Calculated properties

[HSE06 hybrid DFT] monoclinic HfO2, complex formed by Mg substituting for Hf and Nb substituting for Hf, charge 0, spin 1/2, about C1 symmetry, nucleus: Hf with 7 O at 2.03 to 2.23 Å, 2.17 Å from the atom with the most spin (remark: this charge is never the stable one): net spin on the atom (in its Voronoi cell) = -0.011 electrons, net s spin on the atom (in its PAW sphere) = -0.001 electrons, net p spin on the atom (in its PAW sphere) = -0.001 electrons, net d spin on the atom (in its PAW sphere) = -0.012 electrons
[r²SCAN on HSE06 geometries] 4H-SiC, complex formed by S substituting for C and a Si vacancy, 4H polytype, charge +1, spin 3/2, on the hexagonal site of Si and the quasi-cubic site of C, about Cs symmetry, nucleus: C with 3 Si at 1.84 to 1.85 Å, with the most spin, mean of 3 alike (remark: a state with opposed spins is lower; the ground state is unsure): net spin on the atom (in its Voronoi cell) = 0.739 electrons